ScSiO$_3$ [C2/c, no. 15] by r2SCAN → volume 11.7 Å³ per atom
Bi$_2$Sn$_2$O$_5$ [P2$_1$, no. 4] by r2SCAN+rVV10 → volume 17.1 Å³ per atom